DFT results

Calculations on In_3 cluster on hydroxylated α-Al2O3(0001) with 15.3 bridging OH groups per nm² (best structure from the search, no reaction with the substrate) with r²SCAN+rVV10 (remark: this method missed its lab check) yield a binding energy per atom against isolated adatoms (positive if bound) of 0.50 eV, an energy to detach one atom as an isolated adatom of 0.86 eV and a binding energy per atom against free atoms (positive if bound) of 1.49 eV. Calculations on an ordered alloy formed by replacing 1 out of every 6 Al atoms with Ga in AlN (space group P6_3mc, #186) (wurtzite-type, uncharged Al5GaN6 cell in space group P31m, [0001] tensile loading with all other stresses relaxed to zero) with RPBE (remark: not checked against measurements; earlier instabilities weren't tested) yield an ideal tensile strength (first peak of the true stress) of 33.6 GPa, an engineering tensile strain at the peak stress of 14.1 % and a change in the ideal tensile strength from the pure host's of -5.4 %. With harmonic transition-state theory on rev-vdW-DF2, we obtain for the elementary step SiH2CH3* + * → CH3* + SiH2* on Ir(111) (remark: this method missed its lab check on barriers; only an estimate, as no saddle converged; a reactant or product has no intact minimum) a log10 of the backward rate constant in s⁻¹ (300 °C, per site at unit coverages) of 7.8. With hybrid DFT (HSE06), we obtain for the ruthenium interstitial in 2H-MoSe2 (space group P6_3/mmc, #194) a distance from the Ru atom to its nearest neighbour, Se (charge +2) of 2.50 Å, a distance from the Ru atom to its nearest neighbour, Se (charge +1) of 2.36 Å, a distance from the Ru atom to its nearest neighbour, Se (charge 0) of 2.33 Å, a distance from the Ru atom to its nearest neighbour, Se (charge -1) of 2.31 Å and a distance from the Ru atom to its nearest neighbour, Se (charge -2) of 2.30 Å. Calculations on a cobalt dopant on a gallium site in GaN (charge -1, spin 3/2, about C3v symmetry, nucleus: Ga with 4 N at 1.92 to 1.96 Å, 3.16 Å from the atom with the most spin, mean of 3 alike) with PBEsol on HSE06 geometries (remark: the isotropic part lacks core polarization) yield an isotropic ⁶⁹Ga hyperfine coupling a of 2.35 MHz and an axial ⁶⁹Ga hyperfine coupling b (A∥ = a + 2b) of 0.52 MHz. With rev-vdW-DF2 with spin-orbit coupling, we obtain for an anti-aligned SnSe2-on-GaSe bilayer in the AbbA CbA registry (registry given bottom first, anions in caps, strained to a shared lattice constant a) (remark: not checked against measurements) a valence band maximum relative to the vacuum above (at 0.21 of the way from Γ to K) of -5.859 eV, a share of the valence band maximum on layer 1 from the bottom of 76 %, a share of the valence band maximum on layer 2 from the bottom of 24 %, a conduction band minimum relative to the vacuum above (at M) of -5.399 eV, a share of the conduction band minimum on layer 1 from the bottom of 6 % and a share of the conduction band minimum on layer 2 from the bottom of 94 %. Calculations on a tungsten dopant on an indium site complexed with an oxygen interstitial in monoclinic InGaZnO4 (space group P2/m, #10) (cation-ordered cell, minimum-energy defect configuration for every charge state) with DD-r²SCAN (remark: not checked against measurements) yield a lowest principal value of the elastic dipole (positive if it expands the crystal) (charge +1, Fermi level at the valence band top) of -0.5 eV, a middle principal value of the elastic dipole (positive if it expands the crystal) (charge +1, Fermi level at the valence band top) of 8.5 eV and a highest principal value of the elastic dipole (positive if it expands the crystal) (charge +1, Fermi level at the valence band top) of 17.2 eV. Calculations on the gas-phase reaction SiH3(NMe2) + HF → SiH3F + HNMe2 with r²SCAN-D4//PBE0-D3(BJ) (remark: not checked against measurements) yield a reaction enthalpy at 298 K of -79.3 kJ/mol. With rev-vdW-DF2, we obtain for Au_2/GaAs(110) (clean surface) (best structure from the search, no reaction with the substrate) (remark: the same calculation in r2SCAN+rVV10 missed its lab check) a binding energy per atom against isolated adatoms (positive if bound) of 0.45 eV, an energy to detach one atom as an isolated adatom of 0.90 eV, an energy per atom relative to the bulk metal of 0.68 eV and a binding energy per atom against free atoms (positive if bound) of 2.69 eV. Calculations on the band of the Si-B stretch of BH2 bonded to Ge and Si (mixed with the skeletal bend at Ge bonded to B and two Si; motion of the slab's own bonds; one mode per cell) at the reacting site after the step BH3(g) → BH2* + H* (at the two atoms of one dimer (bare Si and bare Ge)) on Si(001)-(2×1) surface terminated with hydrogen except at the reaction site (2.4 nm² per periodic cell) with DFT-PBEsol (remark: not checked against measurements; the product may have lower forms; rough, from few k-points) yield an infrared intensity (per cell, summed over both in-plane directions) of 3.5 km/mol. With hybrid DFT (HSE06), we obtain for a copper dopant on a boron site in c-BAs (remark: this method missed its lab check) a highest stable charge of 1 e and a lowest stable charge of -2 e. With r²SCAN+rVV10, we obtain for Ir ad-cluster of 4 atoms on Cu(100) (energetically best arrangement flat on the substrate) a shortest Ir-Ir distance within the cluster of 2.44 Å, a shortest distance to a surface Cu atom of 2.51 Å, a net Bader charge on the cluster of -1.00 e, a net Hirshfeld spin moment on the cluster of 3.6 μB and an adhesion energy against the free cluster frozen in this shape (positive if bound) of 11.34 eV. Calculations on a Zn atom (bonded to 4 O; 3.16 Å from the defect) at interstitial H (charge -1; as a hydroxyl; nearest metals Ga at 2.3 Å, Ga at 2.5 Å, Ga at 2.6 Å, Zn at 3.1 Å and Zn at 3.1 Å) in a-GaZnO (Ga:Zn = 1:2) with DFT (r2SCAN) (remark: not checked against measurements; a learned potential made the glass; metals trap two of the electrons, and in HSE06 such forms are almost never as stable as charge +1; without the cell's charged background, about 0.2 eV higher per unit of positive charge; with the core hole its sign may differ) yield an initial-state Zn 1s binding-energy shift (relative to its element's mean in the defect-free film) of 0.32 eV and an initial-state Zn 1s binding-energy shift (relative to the same atom without the defect) of -0.05 eV. Calculations on Sc-doped wurtzite GaN with Sc on 25% of cation sites (zero stress, single Ga36Sc12N48 SQS, lowest-energy unconstrained switching path found, 48 f.u. reversed) with r²SCAN+rVV10 (remark: not checked against measurements) yield a switching barrier of 95.4 meV per formula unit. With r²SCAN+rVV10, we obtain for 1,3-dimethylimidazol-2-ylidene adsorbed on bare Mo(110) (adsorbed without dissociation, 0.89/nm²) a net Bader charge on the adsorbate of -1.11 e and a work function change on adsorption of -1.23 eV. Calculations on Ga in place of one Ta atom 4.2 Å below the Si-terminated TaSi2(10-12) surface with rev-vdW-DF2 (remark: this method missed its lab check on pure metals) yield a substitution energy (Ga taken from gaseous GaH3 minus 3/2 H2, Ta returned to solid Ta) of 2.39 eV. Calculations on interstitial C in Rh (space group Fm-3m) (most stable site, C next to 6 Rh, C taken from CH4 with release of H2) with RPBE on rescaled r²SCAN geometries (remark: the same calculation in r2SCAN missed its lab check on heats of solution) yield a solution energy (without zero-point energy) of 2.22 eV and a solution energy (with zero-point energy from r2SCAN) of 1.67 eV. Calculations on the addition reaction MoO2F2 + Si2H6 → MoO(SiH3O)(SiH3)F2 in the gas phase with transition-state theory with Eckart tunneling on CCSD(T)//ωB97X-D3(BJ) (remark: not checked against measurements; may be far slower at low pressure; its basis overbinds saddles with such heavy atoms, so the barrier is probably too low) yield a log10 of the rate constant in cm³ molecule⁻¹ s⁻¹ (100 °C, high-pressure limit) of -31.5, a log10 of the rate constant in cm³ molecule⁻¹ s⁻¹ (200 °C, high-pressure limit) of -27.9, a log10 of the rate constant in cm³ molecule⁻¹ s⁻¹ (300 °C, high-pressure limit) of -25.6 and a log10 of the rate constant in cm³ molecule⁻¹ s⁻¹ (400 °C, high-pressure limit) of -23.9. With DFT (r2SCAN), we obtain for a rhenium dopant on a nickel site in fluorite-type NiSi2 (remark: not checked against measurements) an isotropic principal value of the elastic dipole (positive if it expands the crystal) of 5.5 eV. Calculations on an O atom (neighbours Ga at 1.86 Å (which has 4 O), Ga at 2.01 Å (4 O), Ga at 2.05 Å (5 O), Ga at 2.29 Å (4 O); 2.35 Å from the defect) at an O vacancy holding one H (charge 0; as H on metal; the missing O was bonded to 3 Ga; nearest metals Ga at 1.7 Å, Ga at 1.9 Å, Ga at 2.1 Å, Ga at 2.8 Å and Ga at 3.1 Å) in Ga2O3 in the amorphous phase with HSE06 on r²SCAN geometries (remark: a learned potential made the glass; this form is never the stable one in HSE06) yield a net s spin on the atom (in its PAW sphere) of 0.024 electrons and a net p spin on the atom (in its PAW sphere) of 0.077 electrons. Calculations on the reaction PH3(g) → PH2* + H* (dissociative adsorption) at the two atoms of one dimer (bare Si and bare Si) on clean Si(001)-(2×1) with a single subsurface Sn dopant atom just under the site (in-plane supercell area 2.36 nm²) with transition-state theory on HSE06-D3(BJ)//r²SCAN+rVV10 (remark: r2SCAN+rVV10 missed its lab check on barriers; the adsorbed state is at another site) yield a log10 of the rate constant of crossing the barrier in s⁻¹ (from the adsorbed state, 400 °C) of 6.4, a log10 of the rate constant of crossing the barrier in s⁻¹ (from the adsorbed state, 600 °C) of 7.8, a log10 of the rate constant of crossing the barrier in s⁻¹ (from the adsorbed state, 800 °C) of 8.7 and a log10 of the rate constant of crossing the barrier in s⁻¹ (from the adsorbed state, 1000 °C) of 9.3. Calculations on SiC (polytype 3C, space group F-43m, dopant Bi, C-site dopant occupancy 6.25%, concentration 3.0×10²¹ cm⁻³) (periodically repeated neutral dopants, lattice constants fixed at the undoped r2SCAN values) with DFT (r2SCAN) (remark: not checked against measurements) yield a mean linear lattice strain if the cell were freed of 2.511 %, a linear lattice strain per dopant density of 8.31 Å³ and a calculated change in the band gap from the dopants' lattice strain alone of 0.049 eV. Calculations on the TS for the gas-phase reaction of HfCl4 with cyclo[OSiH2OSiH2OSiH2OSiH2] to give Hf(OSiH2OSiH2OSiH2OSiH2Cl)Cl3 (singlet path; second reactant: a molecular model of a siloxane ring of four Si; surface modeled: silica) with ωB97X-D3(BJ) (remark: another of the model's groups binds in the highest saddle, which may lie too low) yield a Hf-Cl distance (breaking bond) of 2.67 Å, a Hf-Cl Mayer bond order (breaking bond) of 0.41, a Si-O distance (breaking bond) of 1.88 Å, a Si-O Mayer bond order (breaking bond) of 0.66, a Hf-O distance (forming bond) of 2.13 Å and a Hf-O Mayer bond order (forming bond) of 0.51. Calculations on 4H-SiC:B (P63mc, 1.56% of Si sites, [B] = 7.6×10²⁰ cm⁻³) (neutral dopant in a periodic supercell, hexagonal site with 4 C neighbors, undoped r2SCAN lattice parameters, 3m site symmetry, without SOC) with TASK on r²SCAN geometries (remark: not checked against measurements; another form is close in energy, and other methods may prefer it) yield a dopant scattering potential for holes (rms matrix element times cell volume, between states 0.59 Å⁻¹ apart and 0.14 eV from the band edge) of 82 eV Å³.